First-principles data

Crystal, Theory, Remark, 0 K thermochemical limit for the reaction [eV]
the gas-phase dissociative ionization e⁻ + SbHBr → SbH⁺ + Br + 2 e⁻, ωB97M-V//ωB97X-D3(BJ), not checked against measurements, 11.14
gas-phase dissociative ionization e⁻ + Zr(NCO)(OMe)3 → Zr(OMe)3⁺ + NCO + 2 e⁻, r²SCAN-D4//ωB97X-D3(BJ), not checked against measurements, 10.97
the gas-phase dissociative ionization e⁻ + Mo(NH3) → Mo⁺ + NH3 + 2 e⁻, r²SCAN-D4//ωB97X-D3(BJ), not checked against measurements; a ground state's spin is unsure, 7.70
gas-phase dissociative ionization e⁻ + HfCp2Me → HfCpMe + Cp⁺ + 2 e⁻, PBE0-D3(BJ)//ωB97X-D3(BJ), not checked against measurements, 12.92
"dissociative electron ionisation of an isolated PH(CF3) molecule giving neutral P(CF3), H⁺ and 2 outgoing electrons", B2GP-PLYP-D3(BJ)//ωB97X-D3(BJ), not checked against measurements, 16.78
gas-phase ion-pair formation e⁻ + SiMe3(OtBu) → SiMe3⁺ + OtBu⁻ + e⁻, ωB97M-V//ωB97X-D3(BJ), not checked against measurements, 9.40
gas-phase dissociative ionization e⁻ + SiF2(NEtMe) → SiF(NEtMe) + F⁺ + 2 e⁻, PBE0-D3(BJ)//ωB97X-D3(BJ), not checked against measurements, 21.91
the gas-phase dissociative electron attachment e⁻ + Ru(EtCp)Et → RuEt⁻ + EtCp, r²SCAN-D4//ωB97X-D3(BJ), not checked against measurements, 3.38